Hg4BeS5 (I-4) by r2SCAN+rVV10 => compression modulus 68 GPa
Li2HgSiSe4 (I-42m) by r2SCAN => compression modulus 38 GPa
PdPt4 (I4/m) by r2SCAN => compression modulus 246 GPa
Ni7O8 (Fm-3m) by r2SCAN+U => compression modulus 191 GPa
K3Ta12O31 (Pm) by r2SCAN => compression modulus 188 GPa
Sc5Nb2C7 (Cmmm) by PBEsol => compression modulus 159 GPa
InZr2Te4 (P2/m) by PBEsol => compression modulus 28 GPa
Pd12Cu6Te (R-3) by r2SCAN => compression modulus 168 GPa
ScMoSi (P-62m) by PBEsol => compression modulus 154 GPa
Zn3WN4 (Pmn21) by r2SCAN+rVV10 => compression modulus 166 GPa
WTeS (P-3m1) by r2SCAN+D4 => compression modulus 47 GPa
CrAl7 (Fm-3m) by r2SCAN => compression modulus 96 GPa
Li4CuNi3(PO4)4 (Pm) by r2SCAN+U => compression modulus 106 GPa
LaSb3O9 (Cmcm) by r2SCAN => compression modulus 150 GPa
ZrMoAl (Cmcm) by r2SCAN => compression modulus 152 GPa
DyIr6B4 (P6/mmm) by r2SCAN => compression modulus 254 GPa